Compound  Symmetry  Case  Theory  Result
In3PdSc4  P4/mmm  (110) surface plane, 9.3 Å film  r2SCAN+D3(BJ)  E_vac − E_F 3.78 eV
Br2CoH4O2  C2/m  -  r2SCAN0  calculated E_gap (HOMO-LUMO) 5.490 eV; largest atomic spin magnetic moment 2.662 μB
CaPtZnAl2  I4mm  (100) surface, 6.2 Å film  LDA  E_vac − E_F 3.55 eV
BaLa2O5Zn  I4/mcm  Au_Zn center, 1 in 4  MVS  M_tot per cell 1 μB; largest atomic spin magnetic moment 0.415 μB
Cd2Mg2STe3  Cm  (010) surface plane, 8.9 Å film  r2SCAN+D4  calculated lowest direct band-gap energy E_dir 2.461 eV
LiO2  Pa-3  (001) surface, 9.6 Å film  PBEsol  surface formation energy -0.11 J/m²
ordered ZrIn0.5Al0.5  I4/mmm  -  PBEsol  elastic Debye temperature θ_D 341.6 K
ScTaAl4  F-43m  Hf substituting for Sc, 1 in 4  MACE-MPA-0 (machine-learned potential)  substitutional energy 0.04 eV
CLa4Ni3O7  C2  middle pair  PBEsol  N(E) within ~0.4 eV of E_F 0.374 states/eV per atom; spin polarization near E_F -6.62 %; M_tot per cell 0.928 μB; largest atomic spin magnetic moment 0.367 μB
Nb3Te2  Fmmm  -  r2SCAN+D3(BJ)  volume 22.2 Å³/atom
Cr3N  P6_322  -  HSE12s  N(E) within ~0.2 eV of E_F 0.668 states/eV per atom
Al3C3Hf4Nb2  C2/c  neutral V_C center (site 2 of 2), 24-atom cell, from the pure elements  MACE-MPA-0 (machine-learned potential)  E_f 2.70 eV